First-principles data

| crystal | space group | system | method | result |
|---|---|---|---|---|
| Ge | #11 | - | DFT (PBEsol) | density of states within about 0.2 eV of the Fermi energy 0.029 states/eV per atom |
| AlCu4Ta | #216 | - | r2SCAN meta-GGA | density of states within about 0.2 eV of the Fermi energy 0.842 states/eV per atom |
| Nb4Si4TaTi | #83 | biaxially strained by -0.5% in the (001) plane | HSE06 hybrid DFT | density of states within about 0.2 eV of the Fermi energy 0.396 states/eV per atom; total energy per atom referenced to zero strain 0.978 meV atom⁻¹; mean in-plane normal stress in the tension-positive convention -2.194 GPa |
| MoNbW | #74 | - | r2SCAN meta-GGA | density of states within about 0.2 eV of the Fermi energy 1.059 states/eV per atom; intraband plasma frequency ωp (isotropic average) 3.789 eV; (ρλ)_avg over directions 10.87 10⁻¹⁶ Ω m² |
| AuCa2Co3 | #166 | - | BLYP | density of states within about 0.2 eV of the Fermi energy 0.821 states/eV per atom; degree of spin polarisation around EF -54.06 %; largest atomic spin magnetic moment 1.360 μB |
| ordered Ta0.5Nb1.5Ni | #38 | biaxially strained by -2.4% in the (100) plane | HSE06 hybrid DFT | density of states within about 0.2 eV of the Fermi energy 0.613 states/eV per atom; total energy per atom referenced to zero strain 8.394 meV atom⁻¹; mean in-plane normal stress in the tension-positive convention -3.305 GPa |
| AgCuNiSnTe4 | #82 | - | EV93 | density of states within about 0.2 eV of the Fermi energy 0.716 states/eV per atom |
| AgGeP2 | #122 | - | r2SCAN meta-GGA | density of states within about 0.2 eV of the Fermi energy 0.520 states/eV per atom |
| Au2CuIn2Pd | #5 | - | DFT (PBEsol) | density of states within about 0.2 eV of the Fermi energy 0.424 states/eV per atom; intraband plasma frequency ωp (isotropic average) 6.280 eV; (ρλ)_avg over directions 10.47 10⁻¹⁶ Ω m² |
| AlBaIn3 | #107 | - | r2SCAN+rVV10 | density of states within about 0.2 eV of the Fermi energy 0.228 states/eV per atom |
| VZnZr | #129 | external pressure of 2.5 GPa | DFT (PBEsol) | density of states within about 0.2 eV of the Fermi energy 0.941 states/eV per atom |
| H6PdPt | #148 | - | WC | density of states within about 0.2 eV of the Fermi energy 0.134 states/eV per atom |